1. Sr2CuGa3 in No. 187: DFT-r2SCAN ΔE_f -0.44 eV per atom
2. In5N4Sb in No. 82: DFT (LDA) (remark: doubtful: it includes the strain energy of another functional's geometry) ΔE_f 0.00 eV per atom
3. TiZrAg in No. 107: DFT-HSE06 (remark: doubtful: it includes the strain energy of another functional's geometry) ΔE_f -0.05 eV per atom
4. Sc2Co5IrB4 in No. 65: DFT-PBEsol ΔE_f -0.62 eV per atom
5. TaCu2 in No. 194: DFT (LDA) (remark: doubtful: it includes the strain energy of another functional's geometry) ΔE_f 0.24 eV per atom
6. YZr2Rh3 in P4/mmm: DFT-PBEsol ΔE_f -0.78 eV per atom
7. TiMoGe4 in No. 22: DFT-PBEsol ΔE_f -0.34 eV per atom
8. Cs4H3F in I4/mmm: WC (remark: doubtful: it includes the strain energy of another functional's geometry) ΔE_f -0.80 eV per atom